crystal	symmetry	functional	remark	result
LiScAlBiO₆	R3	DFT (PBEsol)	-	hole effective mass (harmonic mean over directions) 3.542 m_e; Voigt–Reuss–Hill shear modulus 71.69 GPa; Hill-averaged Young's modulus 182.8 GPa; elastic stiffness coefficient c11 237.2 GPa; elastic stiffness coefficient c12 97.91 GPa; elastic stiffness coefficient c13 75.78 GPa
CsSbSTe	R3m	PBEsol+D3(BJ)	-	hole effective mass (harmonic mean over directions) 0.554 m_e
Sc₃GaSe₄Te₂	C2	r2SCAN meta-GGA	-	hole effective mass (harmonic mean over directions) 0.212 m_e
ZrGeO4	Cmmm	DFT (PBEsol)	-	hole effective mass (harmonic mean over directions) 1.701 m_e; Voigt–Reuss–Hill shear modulus 109.7 GPa; Hill-averaged Young's modulus 282.7 GPa; Hill-averaged Poisson ratio 0.289; aggregate compressional wave velocity VP 8.066 km s⁻¹
Zn₄SSe₂Te	Pmm2	r2SCAN meta-GGA	-	hole effective mass (harmonic mean over directions) 0.304 m_e
ordered Al₁.₅Ga₀.₅Te₃	P1	r2SCAN meta-GGA	-	hole effective mass (harmonic mean over directions) 0.695 m_e; Voigt–Reuss–Hill shear modulus 16.76 GPa; Hill-averaged Young's modulus 41.29 GPa; highest phonon frequency at q = 0 for the cell used in the calculation 349.4 cm^-1; Al₂Te₃–Ga₂Te₃ mixing energy (Imm2 endmembers as reference) 1.195 meV atom⁻¹; Hill-averaged Poisson ratio 0.232
NaNiCl3	R-3	DFT (PBEsol)	doubtful	hole effective mass (harmonic mean over directions) 3.344 m_e
LaCuHfS₄	Imma	r2SCAN meta-GGA	-	hole effective mass (harmonic mean over directions) 0.540 m_e
SrB2C2	I4/mcm	DFT (PBEsol)	doubtful: the gap is so narrow that the bands may be inverted	hole effective mass (harmonic mean over directions) 0.516 m_e
RbMgAs	P4/nmm	TASK	-	hole effective mass (harmonic mean over directions) 0.756 m_e
LuGaB₂O₆	R3̄	TM	-	hole effective mass (harmonic mean over directions) 1.858 m_e; LuBO₃–GaBO₃ mixing energy (R3̄c endmembers as reference) -2.346 meV atom⁻¹
BaSrCaTeO₆	Cm	r2SCAN meta-GGA	doubtful	hole effective mass (harmonic mean over directions) 2.553 m_e
NaGeP	P3m1	vdW-DF3-opt1	-	hole effective mass (harmonic mean over directions) 0.450 m_e
CdPbSSe	R3m	DFT (PBEsol)	-	hole effective mass (harmonic mean over directions) 0.689 m_e
CsHHfF₆	P1	HSE12	doubtful	hole effective mass (harmonic mean over directions) 7.511 m_e
SrZnO₂	P3₁21	r2SCAN+D3(BJ)	-	hole effective mass (harmonic mean over directions) 2.518 m_e
CsKBaMnBr₆	P3m1	DFT (PBEsol)	doubtful	hole effective mass (harmonic mean over directions) 2.256 m_e
CsK₄CuO₂Se	P4/mmm	LDA+U	doubtful	hole effective mass (harmonic mean over directions) 2.736 m_e
BiGaO₃	Cm	DFT-LDA	-	hole effective mass (harmonic mean over directions) 0.817 m_e
GaBr₂I	P1̄	r2SCAN+rVV10	-	hole effective mass (harmonic mean over directions) 0.908 m_e
ordered Cs₀.₂₅K₀.₇₅H	I4/mmm	WC	-	hole effective mass (harmonic mean over directions) 0.865 m_e
InAlS₃	R3c	HLE17	-	hole effective mass (harmonic mean over directions) 0.848 m_e
Pb₂BiInS₅	Cmc2₁	r2SCAN meta-GGA	-	hole effective mass (harmonic mean over directions) 0.593 m_e
MgVI₄	R3̄m	r2SCAN+rVV10	-	hole effective mass (harmonic mean over directions) 3.814 m_e; highest spin magnetic moment among all atomic sites 2.821 μB